Computed values

Crystal & Symmetry & System & Theory & Remark & e²qQ/h of ²⁷Al [MHz] & Voronoi spin population of the atom [electrons] \\
\hline
wurtzite aluminum nitride & - & complex of substitutional Ti on the Al site and substitutional Ge on the Al site, charge -1, spin 1/2, about Cs symmetry, nucleus: Al with 4 N at 1.83 to 1.91 Å, 3.29 Å from the atom with the most spin, mean of 2 alike & r2SCAN on HSE06 geometries & - & -5.47 & 0.003 \\
alpha-Al2O3 & R-3c & Cl on O's site next to F on O's site, charge -1, spin 1/2, about C1 symmetry, nucleus: Al with 1 F at 1.80 Å, 2 O at 1.87 to 1.94 Å and 1 Cl at 2.43 Å, part of the defect and with the most spin & PBEsol on HSE06 geometries & this charge is never the stable one & -6.78 & 0.248 \\